RPBE//rev-vdW-DF2 run on HI* → H* + I* on NiSi(111) (Ni/Si-terminated) with 6.0 I/nm² preadsorbed, 1.16 nm² cell (remark: an adsorbed state may be short-lived) finished: Ea from the adsorbed reactant = 1.23 eV
rev-vdW-DF2 run on the reaction HCOOH* → COOH* + H* on Ir(111) precovered with 1.2 (EtCp) per nm², 1.61 nm² cell (remark: this method missed its lab check on clean surfaces' barriers) finished: Ea from the adsorbed reactant = 0.58 eV, transition-state energy relative to the separately adsorbed products = 1.31 eV
rev-vdW-DF2 run on reaction Zr(C2H5)CpCl2* → ZrCpCl2* + C2H5* on Al-terminated D023-ZrAl3(110) (remark: this method missed its lab check; a bond is so stretched that an adsorbate may be little more than its pieces) finished: Ea from the adsorbed reactant = 0.02 eV
RPBE//rev-vdW-DF2 run on the reaction SiFN(CH3)2* → SiN(CH3)2* + F* on Si-terminated Mo5Si3(110) finished: Ea from the adsorbed reactant = 0.67 eV